Simulation summary

Crystal, Symmetry, Case, Method, Remark, Result
Ba5Hf4O13, I4/mmm, -1% strain applied along the [001] axis, r2SCAN, doubtful, harmonic mean of the directional hole effective masses 1.515 m0
PSeCl, P21/m, -, rev-vdW-DF2, -, harmonic mean of the directional hole effective masses 1.004 m0; median energy of optical transitions 3.639 eV
ScAgV2O7, C2, -, PBEsol, -, harmonic mean of the directional hole effective masses 2.282 m0
Cs4RbAgO2Se, P4/mmm, -, PBEsol, doubtful, harmonic mean of the directional hole effective masses 1.470 m0
C8H14O4, P1, under an applied pressure of 2 GPa, r2SCAN+D3(BJ), doubtful, harmonic mean of the directional hole effective masses 2.861 m0
Bi2YInO6, Pc, (001) plane strained biaxially by +2.4%, r2SCAN, doubtful, harmonic mean of the directional hole effective masses 2.029 m0
post-perovskite aluminum(III) oxide, -, under an applied pressure of 6 GPa, LMBJ, -, harmonic mean of the directional hole effective masses 1.232 m0
C18H16N2O4, P-1, -, r2SCAN+D3(BJ), doubtful, harmonic mean of the directional hole effective masses 4.333 m0
stibnite diantimony trisulfide, Pnma, (100) plane strained biaxially by +1.5%, r2SCAN+D3(BJ), -, harmonic mean of the directional hole effective masses 0.616 m0; energy relative to the unstrained structure 2.745 meV per atom; average of the two in-plane principal stresses (tension taken as positive) 1.218 GPa
wolframite-type GaTaO4, P2/c, "+3% biaxial strain in the (001) plane, other dimensions held", r2SCAN, doubtful, harmonic mean of the directional hole effective masses 1.911 m0
bismuthyl fluoride (BiOF), R-3m, +4.5% shear deformation between [1-100] and [0001], r2SCAN+D4, doubtful, harmonic mean of the directional hole effective masses 1.899 m0
C6H12Se2, P-1, -, rVV10, doubtful, harmonic mean of the directional hole effective masses 3.735 m0